Computed values

We ran r2SCAN meta-GGA on Ba1 Ca1 Pd1 (space group No. 11) and found that its mean Bader atomic volume of barium is 36.8 Å³, its mean Bader atomic volume of calcium is 18.7 Å³ and its mean Bader atomic volume of palladium is 47.7 Å³.
When Ge3 La2 Mg1 Ni4 (space group No. 115) is calculated with r2SCAN meta-GGA (remark: metallic, and in good metals electrons carry most of the heat), the bulk modulus divided by modulus of rigidity is 2.92, the P-wave velocity VP is 4.68 km/s, the shear wave velocity is 2.27 km/s, the average acoustic velocity is 2.55 km/s, the T_Debye is 293 K and the minimal lattice thermal conductivity (k_min) is 0.76 W/(m·K).